Relaxed structures from a DFT study of SiH2(NEt2)2 adsorbed on 4H-SiC(0001), with one H on each top Si atom

They can include metastable forms and reference structures, such as a clean host or a free molecule. Learned potentials proposed many of the starting structures, and made any amorphous part.

A slab (C84H60N2Si77), relaxed in r2SCAN+rVV10 with the first 57 atoms held:
223
Lattice="13.4033 0 0 -6.7016 11.6076 0 0 0 35" pbc="T T F"
H 0 0 5
H 5.291 0.611 5
H 10.582 1.222 5
H 2.469 1.833 5
H 7.76 2.444 5
H -0.353 3.055 5
H 4.938 3.666 5
H 10.229 4.277 5
H 2.116 4.887 5
H 7.407 5.498 5
H -0.705 6.109 5
H 4.585 6.72 5
H -3.527 7.331 5
H 1.764 7.942 5
H 7.054 8.553 5
H -1.058 9.164 5
H 4.233 9.775 5
H -3.88 10.386 5
H 1.411 10.997 5
C 0 0 6.098
C 5.291 0.611 6.098
C 10.582 1.222 6.098
C 2.469 1.833 6.098
C 7.76 2.444 6.098
C -0.353 3.055 6.098
C 4.938 3.666 6.098
C 10.229 4.277 6.098
C 2.116 4.887 6.098
C 7.407 5.498 6.098
C -0.705 6.109 6.098
C 4.585 6.72 6.098
C -3.527 7.331 6.098
C 1.764 7.942 6.098
C 7.054 8.553 6.098
C -1.058 9.164 6.098
C 4.233 9.775 6.098
C -3.88 10.386 6.098
C 1.411 10.997 6.098
Si 3.527 0.407 6.729
Si 8.818 1.018 6.729
Si 0.705 1.629 6.729
Si 5.996 2.24 6.729
Si 11.287 2.851 6.729
Si 3.175 3.462 6.729
Si 8.465 4.073 6.729
Si 0.353 4.684 6.729
Si 5.644 5.295 6.729
Si -2.469 5.906 6.729
Si 2.822 6.517 6.729
Si 8.113 7.128 6.729
Si 0 7.738 6.729
Si 5.291 8.349 6.729
Si -2.822 8.96 6.729
Si 2.469 9.571 6.729
Si -5.644 10.182 6.729
Si -0.353 10.793 6.729
Si 4.938 11.404 6.729
C 3.527 0.407 8.617
C 8.818 1.018 8.617
C 0.706 1.629 8.617
C 5.996 2.24 8.617
C 11.287 2.851 8.617
C 3.175 3.462 8.617
C 8.465 4.073 8.617
C 0.353 4.684 8.617
C 5.644 5.295 8.617
C -2.469 5.906 8.617
C 2.822 6.517 8.617
C 8.113 7.128 8.617
C 0 7.738 8.617
C 5.291 8.349 8.617
C -2.822 8.96 8.617
C 2.469 9.571 8.617
C -5.644 10.182 8.617
C -0.353 10.793 8.617
C 4.938 11.404 8.617
Si 0 0 9.246
Si 5.291 0.611 9.245
Si 10.582 1.222 9.245
Si 2.469 1.833 9.245
Si 7.76 2.444 9.245
Si -0.353 3.055 9.245
Si 4.938 3.666 9.246
Si 10.229 4.277 9.245
Si 2.117 4.888 9.246
Si 7.407 5.499 9.246
Si -0.705 6.109 9.245
Si 4.586 6.72 9.245
Si -3.527 7.331 9.245
Si 1.763 7.942 9.245
Si 7.054 8.553 9.246
Si -1.058 9.164 9.245
Si 4.233 9.775 9.245
Si -3.88 10.386 9.245
Si 1.411 10.997 9.245
C 0 0 11.129
C 5.291 0.612 11.129
C 10.582 1.222 11.129
C 2.469 1.833 11.129
C 7.76 2.444 11.129
C -0.352 3.055 11.129
C 4.938 3.666 11.129
C 10.229 4.277 11.129
C 2.117 4.888 11.129
C 7.407 5.499 11.13
C -0.705 6.109 11.129
C 4.586 6.72 11.129
C -3.527 7.331 11.129
C 1.763 7.942 11.129
C 7.054 8.554 11.129
C -1.058 9.164 11.128
C 4.233 9.775 11.129
C -3.88 10.386 11.128
C 1.411 10.997 11.129
Si 1.764 0.204 11.764
Si 7.054 0.815 11.764
Si 12.345 1.426 11.763
Si 4.232 2.037 11.764
Si 9.523 2.648 11.763
Si 1.412 3.258 11.764
Si 6.702 3.869 11.764
Si -1.411 4.481 11.763
Si 3.88 5.091 11.764
Si 9.171 5.702 11.764
Si 1.058 6.313 11.764
Si 6.349 6.925 11.764
Si -1.763 7.535 11.763
Si 3.527 8.145 11.762
Si -4.585 8.757 11.762
Si 0.706 9.368 11.764
Si 5.996 9.979 11.765
Si -2.116 10.59 11.762
Si 3.174 11.201 11.762
C 1.764 0.204 13.656
C 7.055 0.815 13.657
C 12.345 1.427 13.655
C 4.232 2.037 13.657
C 9.524 2.648 13.655
C 1.412 3.258 13.655
C 6.702 3.869 13.655
C -1.411 4.481 13.655
C 3.88 5.092 13.657
C 9.171 5.702 13.657
C 1.058 6.313 13.656
C 6.349 6.925 13.657
C -1.763 7.535 13.655
C 3.527 8.145 13.652
C -4.585 8.757 13.653
C 0.706 9.368 13.656
C 5.996 9.98 13.658
C -2.115 10.59 13.653
C 3.174 11.201 13.654
Si 0.001 0.003 14.275
Si 5.29 0.611 14.273
Si 10.582 1.222 14.268
Si 2.469 1.832 14.275
Si 7.76 2.444 14.272
Si -0.352 3.056 14.271
Si 4.938 3.665 14.273
Si 10.23 4.277 14.272
Si 2.116 4.887 14.273
Si 7.407 5.498 14.272
Si -0.706 6.11 14.272
Si 4.586 6.721 14.272
Si -3.527 7.333 14.269
Si 1.764 7.942 14.271
Si 7.056 8.555 14.272
Si -1.058 9.165 14.272
Si 4.231 9.773 14.268
Si -3.878 10.385 14.27
Si 1.412 10.997 14.272
H 0.002 0.014 15.764
H 5.289 0.608 15.763
H 10.578 1.221 15.759
H 2.466 1.833 15.765
H 7.761 2.445 15.763
H -0.352 3.059 15.759
H 4.94 3.666 15.764
H 10.23 4.276 15.764
H 2.115 4.886 15.763
H 7.404 5.495 15.762
H -0.708 6.109 15.763
H 4.586 6.727 15.764
H -3.523 7.336 15.76
H 1.768 7.943 15.762
H 7.061 8.557 15.764
H -1.061 9.165 15.763
H 4.218 9.763 15.757
H -3.87 10.38 15.758
H 1.416 10.997 15.763
H 5.876 10.07 17.593
H 4.71 11.374 17.639
H -4.34 8.93 17.733
H 11.745 2.006 17.783
H 8.666 6.508 17.794
H -4.842 11.175 17.757
H 7.124 7.343 18.039
H -0.051 2.517 18.3
C 5.303 10.706 18.278
C 8.108 7.153 18.475
H 3.676 9.286 18.463
C -1.053 2.265 18.654
C -4.54 8.457 18.699
H -1.491 3.155 19.112
H -3.556 8.231 19.135
C 4.377 9.824 19.107
Si -5.507 11.059 19.086
N 6.238 11.485 19.08
H 7.966 6.6 19.405
N -5.27 9.418 19.513
C 12.415 1.109 19.648
H 4.959 9.094 19.672
H 3.793 10.416 19.814
H 1.797 0.422 20.045
H 11.416 0.92 20.06
H -0.357 1.395 20.493
H 7.084 8.116 20.798
C 7.754 8.984 20.852
H 7.16 9.786 21.303
H -3.892 7.811 21.374
C -4.465 8.658 21.754
H -3.792 9.515 21.828
H -4.808 8.4 22.757

A slab (C84H60N2Si77), relaxed in r2SCAN+rVV10 with the first 57 atoms held:
223
Lattice="13.4033 0 0 -6.7016 11.6076 0 0 0 35" pbc="T T F"
H 0 0 5
H 5.291 0.611 5
H 10.582 1.222 5
H 2.469 1.833 5
H 7.76 2.444 5
H -0.353 3.055 5
H 4.938 3.666 5
H 10.229 4.277 5
H 2.116 4.887 5
H 7.407 5.498 5
H -0.705 6.109 5
H 4.585 6.72 5
H -3.527 7.331 5
H 1.764 7.942 5
H 7.054 8.553 5
H -1.058 9.164 5
H 4.233 9.775 5
H -3.88 10.386 5
H 1.411 10.997 5
C 0 0 6.098
C 5.291 0.611 6.098
C 10.582 1.222 6.098
C 2.469 1.833 6.098
C 7.76 2.444 6.098
C -0.353 3.055 6.098
C 4.938 3.666 6.098
C 10.229 4.277 6.098
C 2.116 4.887 6.098
C 7.407 5.498 6.098
C -0.705 6.109 6.098
C 4.585 6.72 6.098
C -3.527 7.331 6.098
C 1.764 7.942 6.098
C 7.054 8.553 6.098
C -1.058 9.164 6.098
C 4.233 9.775 6.098
C -3.88 10.386 6.098
C 1.411 10.997 6.098
Si 3.527 0.407 6.729
Si 8.818 1.018 6.729
Si 0.705 1.629 6.729
Si 5.996 2.24 6.729
Si 11.287 2.851 6.729
Si 3.175 3.462 6.729
Si 8.465 4.073 6.729
Si 0.353 4.684 6.729
Si 5.644 5.295 6.729
Si -2.469 5.906 6.729
Si 2.822 6.517 6.729
Si 8.113 7.128 6.729
Si 0 7.738 6.729
Si 5.291 8.349 6.729
Si -2.822 8.96 6.729
Si 2.469 9.571 6.729
Si -5.644 10.182 6.729
Si -0.353 10.793 6.729
Si 4.938 11.404 6.729
C 3.527 0.407 8.617
C 8.818 1.018 8.617
C 0.705 1.629 8.617
C 5.996 2.24 8.617
C 11.287 2.851 8.617
C 3.175 3.462 8.617
C 8.465 4.073 8.617
C 0.353 4.684 8.617
C 5.644 5.295 8.617
C -2.469 5.906 8.617
C 2.822 6.516 8.617
C 8.113 7.128 8.617
C 0 7.738 8.617
C 5.291 8.349 8.617
C -2.822 8.96 8.617
C 2.469 9.571 8.617
C -5.644 10.182 8.617
C -0.353 10.793 8.617
C 4.938 11.404 8.617
Si 0 0 9.245
Si 5.291 0.611 9.245
Si 10.581 1.222 9.245
Si 2.469 1.833 9.245
Si 7.76 2.444 9.245
Si -0.353 3.055 9.245
Si 4.938 3.666 9.245
Si 10.229 4.277 9.245
Si 2.117 4.887 9.246
Si 7.407 5.498 9.246
Si -0.705 6.109 9.245
Si 4.585 6.72 9.246
Si -3.527 7.331 9.245
Si 1.764 7.942 9.245
Si 7.054 8.553 9.246
Si -1.058 9.164 9.245
Si 4.233 9.775 9.246
Si -3.88 10.386 9.245
Si 1.411 10.996 9.245
C 0 0 11.129
C 5.291 0.611 11.129
C 10.581 1.222 11.129
C 2.469 1.833 11.129
C 7.76 2.444 11.129
C -0.353 3.055 11.129
C 4.938 3.666 11.129
C 10.229 4.276 11.129
C 2.116 4.887 11.129
C 7.407 5.498 11.129
C -0.705 6.109 11.129
C 4.585 6.72 11.129
C -3.527 7.331 11.129
C 1.764 7.942 11.129
C 7.054 8.553 11.129
C -1.058 9.164 11.129
C 4.233 9.775 11.129
C -3.88 10.386 11.129
C 1.411 10.996 11.128
Si 1.764 0.203 11.764
Si 7.055 0.815 11.762
Si 12.345 1.426 11.762
Si 4.232 2.037 11.763
Si 9.524 2.647 11.764
Si 1.411 3.258 11.764
Si 6.702 3.869 11.764
Si -1.411 4.48 11.764
Si 3.88 5.091 11.764
Si 9.171 5.702 11.763
Si 1.058 6.313 11.764
Si 6.349 6.924 11.764
Si -1.764 7.535 11.763
Si 3.527 8.146 11.764
Si -4.585 8.756 11.763
Si 0.706 9.368 11.763
Si 5.996 9.978 11.764
Si -2.117 10.59 11.764
Si 3.175 11.2 11.764
C 1.764 0.202 13.656
C 7.056 0.815 13.652
C 12.344 1.426 13.653
C 4.232 2.037 13.655
C 9.524 2.647 13.656
C 1.411 3.258 13.658
C 6.701 3.869 13.657
C -1.411 4.481 13.656
C 3.88 5.091 13.656
C 9.171 5.701 13.655
C 1.058 6.313 13.656
C 6.349 6.924 13.657
C -1.763 7.535 13.656
C 3.527 8.146 13.657
C -4.585 8.756 13.654
C 0.706 9.368 13.655
C 5.996 9.978 13.655
C -2.116 10.59 13.657
C 3.175 11.2 13.657
Si -0.002 0.001 14.271
Si 5.293 0.613 14.268
Si 10.582 1.222 14.272
Si 2.469 1.83 14.272
Si 7.76 2.443 14.271
Si -0.354 3.054 14.271
Si 4.937 3.665 14.273
Si 10.229 4.277 14.273
Si 2.117 4.888 14.271
Si 7.408 5.499 14.273
Si -0.705 6.109 14.273
Si 4.586 6.72 14.273
Si -3.528 7.331 14.271
Si 1.764 7.942 14.272
Si 7.055 8.554 14.275
Si -1.057 9.164 14.269
Si 4.233 9.775 14.274
Si -3.881 10.383 14.275
Si 1.41 10.997 14.271
H 13.396 0.005 15.759
H 5.305 0.624 15.756
H 10.585 1.223 15.763
H 2.468 1.826 15.763
H 7.758 2.44 15.762
H -0.357 3.051 15.762
H 4.935 3.662 15.764
H 10.229 4.278 15.763
H 2.121 4.892 15.761
H 7.409 5.499 15.763
H -0.705 6.11 15.764
H 4.585 6.719 15.764
H -3.529 7.329 15.76
H 1.761 7.942 15.763
H 7.058 8.554 15.765
H -1.052 9.165 15.76
H 4.234 9.775 15.764
H -3.882 10.374 15.764
H 1.405 10.999 15.762
H 3.651 0.323 17.611
H -1.885 10.627 17.62
H 0.508 1.46 17.767
H 1.019 3.864 17.78
H -2.15 8.385 17.804
H -5.717 10.82 17.793
H 2.523 2.961 18.037
H -3.759 7.863 18.307
C -2.464 11.289 18.278
H 5.861 1.107 18.438
C 1.549 3.205 18.471
C 0.735 1.941 18.723
C -2.762 8.124 18.67
C 5.182 0.557 19.094
H -2.321 7.238 19.135
N -3.383 10.505 19.092
Si -5.042 10.932 19.117
H -0.235 2.221 19.159
H 1.721 3.768 19.391
N 1.421 0.963 19.552
H 4.613 1.276 19.685
C -2.845 9.28 19.662
H -0.912 11.567 19.776
H -1.85 9.482 20.077
H -5.634 9.963 20.085
H -3.476 8.987 20.505
H 2.524 2.234 20.826
C 1.816 1.396 20.887
H 2.372 0.575 21.35
H 0.113 2.655 21.391
C 0.644 1.785 21.78
H -0.068 0.961 21.858
H 0.996 2.035 22.783

A slab (C84H60N2Si77), relaxed in r2SCAN+rVV10 with the first 57 atoms held:
223
Lattice="13.4033 0 0 -6.7016 11.6076 0 0 0 35" pbc="T T F"
H 0 0 5
H 5.291 0.611 5
H 10.582 1.222 5
H 2.469 1.833 5
H 7.76 2.444 5
H -0.353 3.055 5
H 4.938 3.666 5
H 10.229 4.277 5
H 2.116 4.887 5
H 7.407 5.498 5
H -0.705 6.109 5
H 4.585 6.72 5
H -3.527 7.331 5
H 1.764 7.942 5
H 7.054 8.553 5
H -1.058 9.164 5
H 4.233 9.775 5
H -3.88 10.386 5
H 1.411 10.997 5
C 0 0 6.098
C 5.291 0.611 6.098
C 10.582 1.222 6.098
C 2.469 1.833 6.098
C 7.76 2.444 6.098
C -0.353 3.055 6.098
C 4.938 3.666 6.098
C 10.229 4.277 6.098
C 2.116 4.887 6.098
C 7.407 5.498 6.098
C -0.705 6.109 6.098
C 4.585 6.72 6.098
C -3.527 7.331 6.098
C 1.764 7.942 6.098
C 7.054 8.553 6.098
C -1.058 9.164 6.098
C 4.233 9.775 6.098
C -3.88 10.386 6.098
C 1.411 10.997 6.098
Si 3.527 0.407 6.729
Si 8.818 1.018 6.729
Si 0.705 1.629 6.729
Si 5.996 2.24 6.729
Si 11.287 2.851 6.729
Si 3.175 3.462 6.729
Si 8.465 4.073 6.729
Si 0.353 4.684 6.729
Si 5.644 5.295 6.729
Si -2.469 5.906 6.729
Si 2.822 6.517 6.729
Si 8.113 7.128 6.729
Si 0 7.738 6.729
Si 5.291 8.349 6.729
Si -2.822 8.96 6.729
Si 2.469 9.571 6.729
Si -5.644 10.182 6.729
Si -0.353 10.793 6.729
Si 4.938 11.404 6.729
C 3.527 0.407 8.617
C 8.818 1.018 8.617
C 0.705 1.629 8.617
C 5.996 2.24 8.617
C 11.287 2.851 8.617
C 3.175 3.462 8.617
C 8.465 4.073 8.617
C 0.353 4.684 8.617
C 5.644 5.295 8.617
C -2.469 5.906 8.617
C 2.822 6.517 8.617
C 8.113 7.128 8.617
C 0 7.738 8.617
C 5.291 8.349 8.617
C -2.821 8.96 8.617
C 2.469 9.571 8.617
C -5.644 10.182 8.617
C -0.353 10.793 8.617
C 4.938 11.404 8.617
Si 0 0 9.245
Si 5.291 0.611 9.245
Si 10.581 1.222 9.245
Si 2.469 1.833 9.245
Si 7.76 2.444 9.246
Si -0.353 3.055 9.245
Si 4.938 3.666 9.246
Si 10.229 4.277 9.246
Si 2.117 4.888 9.245
Si 7.407 5.498 9.246
Si -0.706 6.109 9.245
Si 4.585 6.721 9.246
Si -3.527 7.331 9.246
Si 1.764 7.942 9.246
Si 7.054 8.553 9.246
Si -1.058 9.164 9.246
Si 4.233 9.775 9.245
Si -3.88 10.385 9.245
Si 1.411 10.997 9.245
C 0 0 11.127
C 5.291 0.611 11.129
C 10.581 1.222 11.128
C 2.47 1.833 11.127
C 7.76 2.444 11.129
C -0.353 3.055 11.128
C 4.938 3.666 11.129
C 10.229 4.277 11.129
C 2.116 4.888 11.129
C 7.407 5.498 11.13
C -0.706 6.109 11.129
C 4.586 6.721 11.129
C -3.527 7.331 11.13
C 1.764 7.943 11.129
C 7.055 8.553 11.129
C -1.058 9.164 11.129
C 4.233 9.775 11.129
C -3.879 10.385 11.127
C 1.411 10.997 11.129
Si 1.764 0.203 11.76
Si 7.055 0.815 11.764
Si 12.345 1.426 11.762
Si 4.233 2.037 11.763
Si 9.523 2.648 11.763
Si 1.411 3.259 11.762
Si 6.701 3.869 11.765
Si -1.411 4.48 11.764
Si 3.88 5.091 11.763
Si 9.171 5.702 11.765
Si 1.058 6.314 11.762
Si 6.349 6.924 11.765
Si -1.763 7.535 11.765
Si 3.528 8.146 11.764
Si -4.585 8.757 11.764
Si 0.706 9.368 11.764
Si 5.996 9.979 11.763
Si -2.116 10.589 11.763
Si 3.175 11.2 11.763
C 1.764 0.203 13.648
C 7.055 0.815 13.655
C 12.346 1.427 13.653
C 4.233 2.036 13.656
C 9.523 2.648 13.655
C 1.411 3.258 13.654
C 6.701 3.869 13.658
C -1.41 4.48 13.657
C 3.88 5.092 13.655
C 9.171 5.702 13.658
C 1.058 6.314 13.653
C 6.349 6.924 13.657
C -1.763 7.535 13.657
C 3.528 8.147 13.658
C -4.585 8.757 13.656
C 0.706 9.368 13.657
C 5.997 9.979 13.655
C -2.116 10.589 13.655
C 3.175 11.201 13.655
Si 0.002 0.002 14.266
Si 5.291 0.61 14.272
Si 10.582 1.222 14.268
Si 2.468 1.83 14.267
Si 7.76 2.443 14.273
Si -0.351 3.054 14.273
Si 4.936 3.665 14.273
Si 10.229 4.276 14.273
Si 2.115 4.889 14.268
Si 7.407 5.499 14.274
Si -0.705 6.109 14.273
Si 4.585 6.72 14.273
Si -3.527 7.332 14.274
Si 1.764 7.942 14.273
Si 7.055 8.554 14.273
Si -1.058 9.164 14.273
Si 4.234 9.777 14.272
Si -3.881 10.387 14.271
Si 1.412 10.998 14.273
H 0.012 0.007 15.753
H 5.294 0.607 15.762
H 10.581 1.223 15.757
H 2.46 1.819 15.755
H 7.762 2.441 15.764
H -0.348 3.053 15.765
H 4.931 3.667 15.765
H 10.23 4.272 15.764
H 2.111 4.896 15.756
H 7.406 5.499 15.765
H -0.701 6.108 15.763
H 4.585 6.719 15.764
H -3.528 7.333 15.764
H 1.764 7.938 15.764
H 7.055 8.555 15.764
H -1.059 9.166 15.764
H 4.235 9.781 15.764
H -3.883 10.391 15.762
H 1.414 10.999 15.764
H 12.325 0.959 17.512
H 2.265 3.233 17.472
H 4.15 1.945 17.664
H 6.161 10.325 17.722
H 3.15 0.536 18.026
H 3.037 5.548 17.964
H -5.561 10.779 18.013
H 9.905 1.091 18.104
C 3.891 1.223 18.442
H 1.112 4.117 18.449
C 12.016 1.273 18.521
H 11.954 2.365 18.489
C 2.109 3.665 18.471
C 6.956 10.333 18.471
H 4.165 4.372 18.628
H 4.795 0.656 18.677
C 3.146 4.756 18.708
H 7.182 9.293 18.719
H 3.916 11.222 18.742
C 10.634 0.704 18.819
N -0.381 0.917 19.511
N 2.102 2.629 19.494
C 3.356 1.915 19.692
H 3.025 5.195 19.701
C 6.541 11.1 19.722
H 10.313 0.98 19.825
H 4.124 2.6 20.075
H 5.638 10.636 20.141
Si 0.637 2.104 20.227
H -0.204 3.325 20.31
H 3.196 1.173 20.478
H -6.088 10.994 20.486
H 1.052 1.519 21.526

A slab (C84H60N2Si77), relaxed in r2SCAN+rVV10 with the first 57 atoms held:
223
Lattice="13.4033 0 0 -6.7016 11.6076 0 0 0 35" pbc="T T F"
H 0 0 5
H 5.291 0.611 5
H 10.582 1.222 5
H 2.469 1.833 5
H 7.76 2.444 5
H -0.353 3.055 5
H 4.938 3.666 5
H 10.229 4.277 5
H 2.116 4.887 5
H 7.407 5.498 5
H -0.705 6.109 5
H 4.585 6.72 5
H -3.527 7.331 5
H 1.764 7.942 5
H 7.054 8.553 5
H -1.058 9.164 5
H 4.233 9.775 5
H -3.88 10.386 5
H 1.411 10.997 5
C 0 0 6.098
C 5.291 0.611 6.098
C 10.582 1.222 6.098
C 2.469 1.833 6.098
C 7.76 2.444 6.098
C -0.353 3.055 6.098
C 4.938 3.666 6.098
C 10.229 4.277 6.098
C 2.116 4.887 6.098
C 7.407 5.498 6.098
C -0.705 6.109 6.098
C 4.585 6.72 6.098
C -3.527 7.331 6.098
C 1.764 7.942 6.098
C 7.054 8.553 6.098
C -1.058 9.164 6.098
C 4.233 9.775 6.098
C -3.88 10.386 6.098
C 1.411 10.997 6.098
Si 3.527 0.407 6.729
Si 8.818 1.018 6.729
Si 0.705 1.629 6.729
Si 5.996 2.24 6.729
Si 11.287 2.851 6.729
Si 3.175 3.462 6.729
Si 8.465 4.073 6.729
Si 0.353 4.684 6.729
Si 5.644 5.295 6.729
Si -2.469 5.906 6.729
Si 2.822 6.517 6.729
Si 8.113 7.128 6.729
Si 0 7.738 6.729
Si 5.291 8.349 6.729
Si -2.822 8.96 6.729
Si 2.469 9.571 6.729
Si -5.644 10.182 6.729
Si -0.353 10.793 6.729
Si 4.938 11.404 6.729
C 3.527 0.407 8.617
C 8.818 1.019 8.617
C 0.705 1.629 8.617
C 5.996 2.24 8.617
C 11.287 2.851 8.617
C 3.175 3.462 8.617
C 8.465 4.073 8.617
C 0.353 4.684 8.617
C 5.643 5.295 8.617
C -2.469 5.906 8.617
C 2.822 6.516 8.617
C 8.112 7.128 8.617
C 0 7.738 8.617
C 5.291 8.349 8.617
C -2.822 8.96 8.617
C 2.469 9.571 8.617
C -5.644 10.182 8.617
C -0.353 10.793 8.617
C 4.938 11.404 8.617
Si 0 0 9.246
Si 5.291 0.611 9.246
Si 10.582 1.222 9.245
Si 2.469 1.833 9.246
Si 7.76 2.444 9.245
Si -0.353 3.055 9.246
Si 4.938 3.666 9.246
Si 10.229 4.277 9.245
Si 2.117 4.887 9.246
Si 7.407 5.498 9.245
Si -0.705 6.109 9.245
Si 4.585 6.72 9.246
Si -3.527 7.332 9.245
Si 1.764 7.942 9.245
Si 7.054 8.553 9.246
Si -1.058 9.164 9.245
Si 4.233 9.775 9.246
Si -3.88 10.386 9.245
Si 1.411 10.997 9.245
C 0 0 11.129
C 5.291 0.611 11.129
C 10.582 1.222 11.129
C 2.469 1.833 11.13
C 7.759 2.444 11.129
C -0.353 3.055 11.13
C 4.938 3.666 11.13
C 10.229 4.276 11.128
C 2.117 4.887 11.129
C 7.406 5.498 11.128
C -0.705 6.11 11.129
C 4.585 6.72 11.13
C -3.527 7.332 11.128
C 1.764 7.942 11.128
C 7.054 8.553 11.13
C -1.058 9.164 11.128
C 4.233 9.775 11.129
C -3.88 10.386 11.129
C 1.411 10.998 11.128
Si 1.763 0.204 11.764
Si 7.054 0.815 11.764
Si 12.345 1.426 11.764
Si 4.233 2.037 11.765
Si 9.523 2.647 11.761
Si 1.411 3.259 11.765
Si 6.702 3.869 11.764
Si -1.411 4.481 11.763
Si 3.88 5.091 11.765
Si 9.17 5.702 11.761
Si 1.058 6.313 11.763
Si 6.349 6.924 11.764
Si -1.764 7.535 11.763
Si 3.527 8.146 11.764
Si -4.585 8.757 11.764
Si 0.707 9.368 11.761
Si 5.996 9.979 11.764
Si -2.117 10.59 11.763
Si 3.175 11.201 11.764
C 0.708 9.368 13.65
C 1.763 0.204 13.655
C 7.054 0.815 13.656
C 12.345 1.426 13.658
C 4.233 2.036 13.658
C 9.523 2.646 13.652
C 1.41 3.259 13.658
C 6.702 3.869 13.657
C -1.411 4.481 13.656
C 3.88 5.091 13.657
C 9.17 5.702 13.65
C 1.058 6.313 13.655
C 6.349 6.924 13.657
C -1.764 7.536 13.655
C 3.527 8.146 13.657
C -4.585 8.756 13.657
C 5.996 9.979 13.657
C -2.117 10.59 13.654
C 3.175 11.201 13.656
Si 0 0 14.274
Si 5.291 0.61 14.273
Si 10.581 1.223 14.272
Si 2.469 1.833 14.274
Si 7.761 2.444 14.272
Si -0.354 3.056 14.274
Si 4.938 3.666 14.274
Si 10.226 4.276 14.266
Si 2.116 4.888 14.273
Si 7.409 5.499 14.272
Si -0.705 6.111 14.271
Si 4.585 6.72 14.274
Si -3.528 7.328 14.271
Si 1.763 7.943 14.272
Si 7.054 8.553 14.273
Si -1.054 9.165 14.266
Si 4.233 9.775 14.273
Si -3.88 10.386 14.27
Si 1.411 10.996 14.271
H 0.002 -0.001 15.765
H 5.29 0.606 15.765
H 10.58 1.225 15.763
H 2.468 1.831 15.764
H 7.766 2.444 15.763
H -0.355 3.059 15.766
H 4.938 3.666 15.764
H 10.215 4.272 15.752
H 2.115 4.889 15.764
H 7.416 5.501 15.764
H -0.703 6.118 15.761
H 4.586 6.72 15.765
H -3.533 7.314 15.761
H 1.757 7.944 15.764
H 7.054 8.555 15.764
H -1.032 9.173 15.751
H 4.233 9.776 15.764
H -3.885 10.391 15.761
H 1.408 10.992 15.762
H -2.754 9.053 17.351
H -1.572 4.78 17.567
H -1.591 7.811 17.775
H 8.53 8.229 17.846
H 10.158 2.973 17.879
H -3.138 5.467 17.929
H 0.495 5.461 17.887
H -0.603 10.051 18.112
C -2.219 8.609 18.195
C -2.322 4.877 18.363
H -4.245 10.559 18.526
C 10.564 3.495 18.75
C -1.318 9.658 18.84
C 0.654 5.816 18.909
H 0.624 6.908 18.892
C -4.581 8.442 18.887
H 7.51 10.158 19.002
N -3.205 8.023 19.097
H 11.36 2.875 19.165
H 1.655 5.502 19.215
C -4.842 9.916 19.176
H -1.903 10.489 19.236
H 9.775 3.578 19.5
N -1.762 5.624 19.48
H 8.18 7.827 19.523
H -0.751 9.226 19.667
H -0.31 4.176 19.929
C -0.405 5.268 19.863
Si -2.704 6.84 20.235
H -4.596 10.158 20.211
H 9.417 6.358 20.823
H -0.217 5.651 20.868
H -1.814 7.342 21.318
